Simulation summary

crystal, case, method, V spin population
[VOCl(OH)2(H2O)]- in aqueous media, "trigonal bipyramidal, doublet", ωB97M-V/SMD//B3LYP-D4 with no outer waters, 1.10